First-principles data

Q: What does HSE06 give for Cu1 Pt2 Zn1 in I-4m2?
A: The average DOS within approximately ±0.2 eV of the Fermi level is 0.411 states/eV per atom and the mean Fermi speed is 6.521 10⁵ m/s.

Q: What does r2SCAN+SOC give for Cu5 Mg1 in R32?
A: The average DOS within approximately ±0.2 eV of the Fermi level is 0.289 states/eV per atom.

Q: What does r2SCAN give for Cd1 Ga1 in P-6m2?
A: The average DOS within approximately ±0.2 eV of the Fermi level is 0.377 states/eV per atom, the ħω_p (directional average) is 10.64 eV, the intraband plasma frequency ω<sub>p</sub> (E ∥ ab) is 11.12 eV, the Drude ħω_p (c-axis component) is 9.592 eV, the direction-averaged ρλ is 7.098 10⁻¹⁶ Ω m² and the in-plane ρλ product is 6.423 10⁻¹⁶ Ω m².

Q: What does r2SCAN give for Al5 Ti3 in Pmm2?
A: The average DOS within approximately ±0.2 eV of the Fermi level is 0.824 states/eV per atom.